Computed values

Task: estimate the r2SCAN+rVV10 result for the reaction La-O + H2 → La-H + H-O of one molecule with one La-O bond in La2O3 in non-crystalline form (for cleavage of one 2.39 Å bond chosen for its low transition- and final-state energies, with attack on La bound to 6 O and the leaving O bridging 3 La at 105° and 106° to the cleaved bond) (remark: a learned potential made the glass; other bonds change too; the attacked bond doesn't fully break).
Answer: ZPE correction to the reaction energy (from the gas-phase molecule and pristine glass) 0.19 eV

Q: What does ωB97X-D3(BJ) give for the protonolysis reaction TaI5(g) + CH3CH2OH(g) → Ta(CH3CH2O)I4(g) + HI(g)?
A: The entropy of the singlet transition state relative to the separated reactants at 298 K and 1 bar is -166.5 J/(mol K) and the change in zero-point energy on going from the free reactants to the singlet transition state is -12.8 kJ/mol.

Q: What does optB88-vdW on rev-vdW-DF2 geometries give for an ordered monolayer of the carboxylic acid C5H10O2 (R-COOH → RCOO* + H*, R = butyl, H* on a surface anion) on pristine (110) surface of rutile TiO2 (packing density 2.61 molecules/nm², 1 per supercell) (remark: not checked against measurements; sensitive to the slab's thickness)?
A: The reaction energy per molecule relative to the uncoated surface and gas-phase molecules (negative = favorable) is -2.35 eV.

Task: estimate the DD-r2SCAN result for a phosphorus atom occupying a silicon lattice site adjacent to the oxygen interstitial in β-silicon nitride (μ_tot(q = -2) = 1 μB, μ_tot(q = -3) = 0 μB, q = -2 in a metastable atomic configuration) (remark: it has rearranged away from the named sites; one charge is never the lowest (negative U)).
Answer: charge-state transition level (2-/3-) referenced to the VBM 3.83 eV and charge-state transition level (2-/3-) under the CBM 3.12 eV